{"formula": "Cl-terminated α-cristobalite SiO₂(101) (4.9 Cl/nm²)", "case": "reaction Cl* + Hf(MeCp)2Me(OMe) → OMe* + Hf(MeCp)2MeCl (Hf(MeCp)2Me(OMe) = methoxo(methyl)bis(methylcyclopentadienyl)hafnium), supercell area 1.63 nm², p_gas = 10 Pa", "xc": "transition-state theory on optB88-vdW//r²SCAN+rVV10", "remark": "r2SCAN+rVV10 missed its lab check on sticking probabilities; a higher saddle may lie on the way; an unconfirmed saddle; from a constrained structure, not a true saddle", "log10 of net reaction events per site per second at 150 °C, disregarding competing reactions": -5.7, "log10 of net reaction events per site per second at 250 °C, disregarding competing reactions": -5.4, "log10 of net reaction events per site per second at 350 °C, disregarding competing reactions": -5.2, "log10 of net reaction events per site per second at 450 °C, disregarding competing reactions": -5.0}
{"formula": "pristine Ru(0001)", "case": "reaction C4H11OSi* → CH2* + C3H9OSi* at a full inhibitor layer of methoxytrimethylsilane (bound by SiMe3(OMe) → SiC4H11O* + ½ H2; 2.5 per nm²), 1.57 nm² supercell", "xc": "transition-state theory on r²SCAN+rVV10", "remark": "this method missed its lab check on layers' densities and losses; an unconfirmed saddle; faster ways of decomposing weren't searched; some of the layer's molecules broke further as it was packed; the product can fall back, so it assumes a further step that takes 1 s; the products may lie far above their lowest places; with estimated vibrations", "log10 of net reaction events per site per second at 150 °C, disregarding competing reactions": 7.6, "log10 of net reaction events per site per second at 250 °C, disregarding competing reactions": 6.1, "log10 of net reaction events per site per second at 350 °C, disregarding competing reactions": 5.1, "log10 of net reaction events per site per second at 450 °C, disregarding competing reactions": 4.4}
{"formula": "OH-terminated monoclinic HfO₂(1̄11) (2.3 terminal and 2.3 bridging OH nm⁻²)", "case": "MoO2Cl2 adsorbed on a full inhibitor layer of butanethiol (bound by BuSH + OH* → C4H9S* + H2O; 3.8 per nm²), 1.31 nm² supercell", "xc": "r²SCAN+rVV10", "remark": "not checked against measurements", "ΔE_ads for the molecularly adsorbed state (negative = stable) [eV]": -1.24}
{"formula": "pristine W(110)", "case": "reaction C6H6N* + NH3 → aniline + NH2* at a full inhibitor layer of aniline (bound by aniline → C6H6N* + ½ H2; 2.7 per nm²), 1.48 nm² supercell", "xc": "r²SCAN+rVV10", "lower bound on the magnitude of the imaginary vibrational frequency at the transition state [1/cm]": 893, "zero-point energy difference between the transition state and the separated reactants [eV]": 0.02}
{"formula": "clean TiN (100) facet", "case": "reaction CCTBA → Co2(CO)6* + C6H10* (CCTBA = dicobalt hexacarbonyl tert-butylacetylene) at a full inhibitor layer of butanethiol (bound by BuSH → C4H9S* + ½ H2; 5.6 per nm²), supercell area 1.78 nm², p_gas = 10 Pa", "xc": "transition-state theory on rev-vdW-DF2//r²SCAN+rVV10", "remark": "not checked against measurements; a structure isn't fully relaxed; a surface atom is drawn up, over an unknown barrier; from a constrained structure, not a true saddle; its electronic state is in doubt; the final products' energy is unknown; the reference layer relaxed to a lower form; with estimated vibrations", "log10 of net reaction events per site per second at 150 °C, disregarding competing reactions": -80.0, "log10 of net reaction events per site per second at 250 °C, disregarding competing reactions": -65.2, "log10 of net reaction events per site per second at 350 °C, disregarding competing reactions": -55.0}
{"formula": "pristine Cu(111)", "case": "bis(ethylcyclopentadienyl)ruthenium adsorbed on a full inhibitor layer of (dimethylamino)dimethyl(octyl)silane (bound by SiMe2(nOct)(NMe2) → SiC12H28N* + ½ H2; 1.3 per nm²), less one molecule per cell,, 1.48 nm² supercell", "xc": "transition-state theory on r²SCAN+rVV10", "remark": "not checked against measurements; with estimated vibrations", "Arrhenius E_des for intact molecular desorption at 250 °C [eV]": 1.26, "lg(A/s⁻¹) for desorption of the undissociated molecule, T = 250 °C": 18.2, "lg(k_des/s⁻¹), molecular desorption, T = 150 °C": 3.3, "lg(k_des/s⁻¹), molecular desorption, T = 250 °C": 6.1, "lg(k_des/s⁻¹), molecular desorption, T = 350 °C": 8.1}
{"formula": "bare TaN(100), cubic phase, distorted", "case": "HfCl4 adsorbed, 1.54 nm² supercell", "xc": "optB88-vdW//r²SCAN+rVV10", "remark": "not checked against measurements; its electronic state is in doubt; the ideal slab's distortion is peculiar to this cell", "ΔE_ads for the molecularly adsorbed state (negative = stable) [eV]": -3.67}
{"formula": "a-Si₃N₄ with 4.3 NH₂/nm² and 4.3 NH/nm²", "case": "reaction N-H* + Hf(NMe2)4 → N-Hf(NMe2)3* + HNMe2 (Hf(NMe2)4 = tetrakis(dimethylamido)hafnium) at a full inhibitor layer of pinacolborane (bound by HBpin + H* → BC6H12O2* + H2; 1.7 per nm²), less one molecule per cell,, supercell area 1.16 nm², p_gas = 10 Pa", "xc": "transition-state theory on HSE06-D3(BJ)//r²SCAN+rVV10", "remark": "not checked against measurements; its edge-sharing tetrahedra may be unusually reactive; one patch of a glass that a learned potential made; the slab has a lower form; with estimated vibrations", "log10(k_rev/s⁻¹) at 250 °C": 10.8, "log10 γ (γ = reaction probability per collision) at 250 °C": -1.9}
{"formula": "amorphous Al2O3 with 7.2 OH per nm²", "case": "reaction [C6H5N]H* + MoO2(acac)2 → [C6H5N]MoO2(acac)* + Hacac (MoO2(acac)2 = bis(acetylacetonato)dioxomolybdenum) at a full inhibitor layer of aniline (bound by aniline + OH* → C6H6N* + H2O; 4.5 per nm²), 1.11 nm² cell, gas at 10 Pa", "xc": "transition-state theory on rev-vdW-DF2//r²SCAN+rVV10", "remark": "not checked against measurements; crowded by its periodic images; from a constrained structure, not a true saddle; one patch of a glass that a learned potential made; the final products' energy is unknown; the slab has a lower form; with estimated vibrations", "log10 of net reaction events per site per second at 150 °C, disregarding competing reactions": -53.6, "log10 of net reaction events per site per second at 250 °C, disregarding competing reactions": -44.2, "log10 of net reaction events per site per second at 350 °C, disregarding competing reactions": -37.9}
{"formula": "Mo(110), with half a layer of O in threefold hollows (2×1)", "case": "reaction MoO2Cl2 → MoO2Cl* + Cl* at a full inhibitor layer of butanethiol (bound by BuSH → C4H9S* + ½ H2; 5.0 per nm²), less one molecule per cell,, 1.82 nm² cell, gas at 10 Pa", "xc": "transition-state theory on optB88-vdW//r²SCAN+rVV10", "remark": "not checked against measurements; from a constrained structure, not a true saddle; the product can fall back, so it assumes a further step that takes 1 s; the reference layer relaxed to a lower form; the top may be a constrained point on the way into the layer; with estimated vibrations", "log10 of net reaction events per site per second at 250 °C, disregarding competing reactions": -14.5, "log10 of net reaction events per site per second at 400 °C, disregarding competing reactions": -14.6, "log10 of net reaction events per site per second at 550 °C, disregarding competing reactions": -14.6}